First-principles data

formula & system & functional & remark & result \\
\hline
amorphous hydrogenated silicon carbonitride (a-SiCN:H) containing 39 at.% hydrogen (Si₃₆N₂₂C₂₈H₅₄ model) & reaction Si-N + H2O → Si-OH + H-N of one molecule with one Si-N bond, at one 1.75 Å bond picked for a low transition state, with the attacked Si bonded to 1 H and 3 N, and the leaving N to 3 Si at angles of 113° and 122° to the bond, at the transition state & r²SCAN+rVV10 & the glass is a bond-switching model; the highest of 2 saddles & imaginary frequency ν‡ with the rest of the glass network frozen 959 cm-1; d(Si–N) between the attacked and leaving atoms 1.89 Å; separation between the Si under attack and the incoming molecule's O 2.01 Å; distance d(O–H) between the molecule's O and the H being transferred 1.27 Å; distance d(N–H) between the leaving and transferred atoms 1.24 Å \\
fluorinated silicate glass (SiOF) containing 7 at.% F (Si₃₆F₈O₆₈ cell) & reaction Si-O + HCl → Si-Cl + H-O of one molecule with one Si-O bond, at one 1.62 Å bond picked for a low product, with the attacked Si bonded to 1 F and 3 O, and the leaving O to 2 Si at an angle of 135° to the bond, at the transition state & r²SCAN+rVV10 & the glass is a bond-switching model & imaginary frequency ν‡ with the rest of the glass network frozen 251 cm-1; d(Si–O) between the attacked and leaving atoms 1.78 Å; separation between the Si under attack and the incoming molecule's Cl 2.46 Å; distance d(Cl–H) between the molecule's Cl and the H being transferred 1.68 Å; distance d(O–H) between the leaving and transferred atoms 1.11 Å \\
hydrogenated a-SiC containing 42 atom % H (Si₄₀C₄₄H₆₀ supercell) & reaction Si-CH3 + HCl → Si-Cl + CH4 of one molecule with one Si-CH3 bond, at one 1.87 Å bond picked for a low transition state, with the attacked Si bonded to 1 H and 3 C, and the leaving C to 3 H and 1 Si at angles of 107°, 112° and 114° to the bond, at the transition state & r²SCAN+rVV10 & the glass is a bond-switching model & imaginary frequency ν‡ with the rest of the glass network frozen 137 cm-1; d(Si–C) between the attacked and leaving atoms 2.55 Å; separation between the Si under attack and the incoming molecule's Cl 3.22 Å; distance d(Cl–H) between the molecule's Cl and the H being transferred 2.40 Å; distance d(C–H) between the leaving and transferred atoms 1.12 Å \\
BPSG with an atomic ratio B:P:Si = 3:2:14 (modeled as Si₂₈B₆P₄O₇₅) & reaction B-O + NH3 → B-NH2 + H-O of one molecule with one B-O bond, at one 1.38 Å bond picked for a low transition state, with the attacked B bonded to 3 O, and the leaving O to 1 B and 1 P at an angle of 140° to the bond, at the transition state & r²SCAN+rVV10 & the glass is a bond-switching model; other bonds change too & imaginary frequency ν‡ with the rest of the glass network frozen 141 cm-1; d(B–O) between the attacked and leaving atoms 2.51 Å; separation between the B under attack and the incoming molecule's N 1.56 Å; distance d(N–H) between the molecule's N and the H being transferred 1.04 Å; distance d(O–H) between the leaving and transferred atoms 1.78 Å \\
Si₄₄N₆₂H₂₆ supercell representing amorphous SiN:H with 20 at% H & reaction Si-H + HF → Si-F + H2 of one molecule with one Si-H bond, at one 1.49 Å bond picked for a low product, with the attacked Si bonded to 1 H and 3 N, and the leaving H to 1 Si, at the transition state & r²SCAN+rVV10 & the glass is a bond-switching model & imaginary frequency ν‡ with the rest of the glass network frozen 441 cm-1; d(Si–H) between the attacked and leaving atoms 1.67 Å; separation between the Si under attack and the incoming molecule's F 2.25 Å; distance d(F–H) between the molecule's F and the H being transferred 1.12 Å; d(H_leaving–H_transferred) 1.02 Å \\
organosilicate glass (SiCOH) with CH2 as a quarter of its bridges (modelled as Si32C16O48H32) & reaction Si-C + H2O → Si-OH + H-C of one molecule with one Si-C bond, at one 1.86 Å bond picked as typical, with the attacked Si bonded to 2 O and 2 C, and the leaving C to 2 H and 2 Si at angles of 108°, 110° and 118° to the bond, at the transition state & r²SCAN+rVV10 & the glass is a bond-switching model & imaginary frequency ν‡ with the rest of the glass network frozen 919 cm-1; d(Si–C) between the attacked and leaving atoms 2.28 Å; separation between the Si under attack and the incoming molecule's O 1.92 Å; distance d(O–H) between the molecule's O and the H being transferred 1.28 Å; distance d(C–H) between the leaving and transferred atoms 1.29 Å \\
amorphous-phase SiO₂ & reaction Si-O + NH3 → Si-NH2 + H-O of one molecule with one Si-O bond, at one 1.65 Å bond picked for a low transition state and for a low product, with the attacked Si bonded to 4 O, and the leaving O to 2 Si at an angle of 157° to the bond, at the transition state & r²SCAN+rVV10 & a learned potential made the glass & imaginary frequency ν‡ with the rest of the glass network frozen 100 cm-1; d(Si–O) between the attacked and leaving atoms 2.44 Å; separation between the Si under attack and the incoming molecule's N 1.84 Å; distance d(N–H) between the molecule's N and the H being transferred 1.06 Å; distance d(O–H) between the leaving and transferred atoms 1.63 Å \\